First-principles data

Q: What does DFT-PBEsol give for a (110)-oriented surface of Fe2PtNi (space group Pmmm) (8.5 Å thin film)?
A: The specific surface energy is 2.23 J m⁻².

Task: estimate the PBE+SOC result for a (001)-oriented surface of rocksalt CdS (space group Fm-3m) (10.8 Å thin film).
Answer: computed E_g (direct) 1.610 eV
Measurements on bulk CdS (P63mc) find a band gap of 2.4 eV (295 K).